First-principles data

With r2SCAN+rVV10, we obtain for Ga single atom + V_S(top) + V_S(bottom), nearest pair, in free-standing 1T-HfS2 monolayer (remark: not checked against measurements; may not be converged; assumes that the spin changes freely) a permeation barrier across the sheet, referenced to the landing site of 0.25 eV.
With HSE06+rVV10 on r2SCAN+rVV10 geometries, we obtain for one Cu atom on free-standing pristine monolayer 1H-MoS2, at 4% biaxial tension (remark: not checked against measurements) a permeation barrier across the sheet, referenced to the landing site of 2.61 eV.
Calculations on individual In atom on a free-standing graphene membrane with one C vacancy, its 3 undercoordinated neighbours replaced by N with r2SCAN+rVV10 (remark: not checked against measurements) yield a permeation barrier across the sheet, referenced to the landing site of 5.13 eV.
With RPBE on r2SCAN+rVV10 geometries, we obtain for Cs adatom on a free-standing 1H-MoS2 monolayer with a nearest-neighbour S divacancy in the top layer (remark: not checked against measurements) a ΔE‡ for downward passage through the sheet, relative to the landing site on the upper face of 12.13 eV and a penetration barrier from below, relative to the landing site of 11.94 eV.
Calculations on one Na atom on free-standing graphene with a six-atom hole (one ring) whose 6 rim atoms each carry one F with rev-vdW-DF2 on r2SCAN+rVV10 geometries (remark: not checked against measurements; leaving the opening costs more) yield a permeation barrier across the sheet, referenced to the landing site of 0.30 eV.
Calculations on one Li atom on free-standing pristine monolayer 1H-WSe2, at 4% biaxial tension with r2SCAN+rVV10 (remark: not checked against measurements) yield a permeation barrier across the sheet, referenced to the landing site of 2.45 eV.
Calculations on one Cu atom on a substrate-free 1H-WS2 single layer with an isolated S vacancy in the upper atomic plane of S with rev-vdW-DF2 on r2SCAN+rVV10 geometries (remark: not checked against measurements) yield a ΔE‡ for downward passage through the sheet, relative to the landing site on the upper face of 5.62 eV and a penetration barrier from below, relative to the landing site of 4.32 eV.
With HSE06+rVV10 on r2SCAN+rVV10 geometries, we obtain for one Nb atom on free-standing monolayer 1H-MoSe2 with two neighbouring empty Se columns (remark: not checked against measurements; a trap on the path costs more to leave; leaving the opening costs more) a permeation barrier across the sheet, referenced to the landing site of 0.52 eV.
Calculations on one Cr atom on a substrate-free 1H-MoTe2 single layer with an isolated Te vacancy in the upper atomic plane of Te with r2SCAN+rVV10 (remark: not checked against measurements; from below, a trap on the path costs more to leave) yield a ΔE‡ for downward passage through the sheet, relative to the landing site on the upper face of 2.94 eV and a penetration barrier from below, relative to the landing site of 1.28 eV.
With HSE06+rVV10 on r2SCAN+rVV10 geometries, we obtain for one Ga atom on substrate-free graphene with a V_6 hole (one C6 ring removed) and one H attached to each of its 6 rim atoms (remark: not checked against measurements) a permeation barrier across the sheet, referenced to the landing site of 1.88 eV.
With RPBE on r2SCAN+rVV10 geometries, we obtain for Fe single atom + V_S(top) + V_S(bottom), nearest pair, in free-standing 1T-PtS2 monolayer (remark: not checked against measurements; the empty opening is metastable; leaving the opening costs more) a permeation barrier across the sheet, referenced to the landing site of 0.69 eV.
Calculations on the system of one Se atom and an unsupported graphene layer with one vacant C site with RPBE-D3(0) on r2SCAN+rVV10 geometries (remark: r2SCAN+rVV10 missed the one such barrier measured; only between two bound sites, not for getting free; partly strain, at r2SCAN+rVV10's lattice constant) yield an activation energy for crossing the sheet from the site where it lands of 4.25 eV.
With RPBE-D3(0) on r2SCAN+rVV10 geometries, we obtain for one Cl atom on unsupported monolayer graphene containing a six-atom ring vacancy with substitutional N at its 6 edge sites (remark: r2SCAN+rVV10 missed the one such barrier measured; partly strain, at r2SCAN+rVV10's lattice constant) an activation energy for crossing the sheet from the site where it lands of 0.70 eV, a TS energy for crossing the sheet (free-atom reference) of 0.14 eV and an energy relative to ½ Cl2 (at the transition state for passing through) of 1.44 eV.
Calculations on Mn single atom + V_S(top) + V_S(bottom), nearest pair, in free-standing 1T-SnS2 monolayer with r2SCAN+rVV10 (remark: not checked against measurements) yield a permeation barrier across the sheet, referenced to the landing site of 1.74 eV.
With r2SCAN+rVV10, we obtain for one P atom on free-standing monolayer h-BN with a divacancy (remark: r2SCAN+rVV10 missed the one such barrier measured; the atom falls into the opening, which then holds it; a hop in from further out wasn't calculated; leaving the opening costs more) an activation energy for crossing the sheet from the site where it lands of 0.00 eV.
Calculations on Ag on free-standing pristine 1L h-BN under +4% biaxial strain (tensile) with rev-vdW-DF2 on r2SCAN+rVV10 geometries (remark: not checked against measurements) yield a permeation barrier across the sheet, referenced to the landing site of 7.69 eV.
With rev-vdW-DF2 on r2SCAN+rVV10 geometries, we obtain for one antimony atom on free-standing monolayer 1H-WSe2 with a vacancy of one tungsten and three of its selenium neighbours (cut from the upper face) (remark: not checked against measurements; leaving the opening costs more) a ΔE‡ for downward passage through the sheet, relative to the landing site on the upper face of 1.14 eV and a penetration barrier from below, relative to the landing site of 1.08 eV.
Calculations on one Y atom on free-standing graphene with a divacancy whose 4 rim atoms are replaced by N and O in turn with HSE06+rVV10 on r2SCAN+rVV10 geometries (remark: not checked against measurements; leaving the opening costs more) yield a permeation barrier across the sheet, referenced to the landing site of 1.97 eV.
With r2SCAN+rVV10, we obtain for one Cr adatom on free-standing monolayer 1H-MoS2 carrying a columnar O double substitution of S (remark: not checked against measurements; the path crosses beside the opening; assumes that the spin changes freely) a permeation barrier across the sheet, referenced to the landing site of 2.94 eV.
Calculations on single Rh adatom on a free-standing pristine 1H-MoSe2 monolayer with HSE06+rVV10 on r2SCAN+rVV10 geometries (remark: not checked against measurements) yield a permeation barrier across the sheet, referenced to the landing site of 1.80 eV.
Calculations on one Pd atom adsorbed on 4% biaxially tensile-strained free-standing monolayer h-BN with a single B vacancy with r2SCAN+rVV10 (remark: not checked against measurements; leaving the opening costs more) yield a permeation barrier across the sheet, referenced to the landing site of 0.98 eV.
Calculations on Re/1H-WSe2 free-standing monolayer with one Se2 double vacancy, both Se atoms of a column removed (one Re atom) with rev-vdW-DF2 on r2SCAN+rVV10 geometries (remark: not checked against measurements; leaving the opening costs more) yield a permeation barrier across the sheet, referenced to the landing site of 1.18 eV and an out-of-plane migration barrier through the layer, starting at the deepest site of 1.28 eV.
Calculations on one K atom on free-standing graphene with a 555-777 divacancy with RPBE on r2SCAN+rVV10 geometries (remark: not checked against measurements) yield a permeation barrier across the sheet, referenced to the landing site of 11.93 eV.
With HSE06+rVV10 on r2SCAN+rVV10 geometries, we obtain for one Bi atom on free-standing monolayer 1T-PtS2 with two S vacancies, one in each face and as close as they can be (remark: not checked against measurements; the empty opening is metastable; leaving the opening costs more) a permeation barrier across the sheet, referenced to the landing site of 2.06 eV.
With r2SCAN+rVV10 on rev-vdW-DF2 geometries, we obtain for single Bi adatom on a free-standing pristine 1H-TaS2 monolayer (remark: not checked against measurements; noisy, as this method makes the sheet falsely magnetic) a permeation barrier across the sheet, referenced to the landing site of 5.94 eV.
Calculations on one Ir atom on free-standing pristine monolayer 1H-MoS2, at 4% biaxial tension with rev-vdW-DF2 on r2SCAN+rVV10 geometries (remark: not checked against measurements; a trap on the path costs more to leave) yield a permeation barrier across the sheet, referenced to the landing site of 1.00 eV.
With r2SCAN+rVV10, we obtain for lone Zn atom on a substrate-free pristine 1T-TiS2 single layer (remark: not checked against measurements) a permeation barrier across the sheet, referenced to the landing site of 2.27 eV.
Calculations on one Ca atom on a free-standing h-BN sheet, one layer thick, with a 21.8° grain boundary built from 5-7 dislocation cores with N-N bonds with r2SCAN+rVV10 (remark: not checked against measurements) yield a ΔE‡ for downward passage through the sheet, relative to the landing site on the upper face of 3.27 eV and a penetration barrier from below, relative to the landing site of 4.16 eV.
With rev-vdW-DF2 on r2SCAN+rVV10 geometries, we obtain for isolated cadmium atom on a free-standing hexagonal BN monolayer with a quadruple vacancy, formed by removing one B atom and the three atoms bonded to it (remark: not checked against measurements) a permeation barrier across the sheet, referenced to the landing site of 2.77 eV.
Calculations on lone Rh atom on a substrate-free pristine 1T-SnS2 single layer with HSE06+rVV10 on r2SCAN+rVV10 geometries (remark: not checked against measurements) yield a permeation barrier across the sheet, referenced to the landing site of 2.01 eV.
Calculations on one Sb atom on free-standing monolayer 1H-WS2 with one W vacancy with RPBE on r2SCAN+rVV10 geometries (remark: not checked against measurements; a trap on the path costs more to leave; assumes that the spin changes freely; leaving the opening costs more) yield a permeation barrier across the sheet, referenced to the landing site of 1.48 eV.
With r2SCAN+rVV10, we obtain for Pt adatom on a free-standing 1H-MoS2 monolayer with a nearest-neighbour S divacancy in the top layer (remark: not checked against measurements) a ΔE‡ for downward passage through the sheet, relative to the landing site on the upper face of 4.22 eV and a penetration barrier from below, relative to the landing site of 1.47 eV.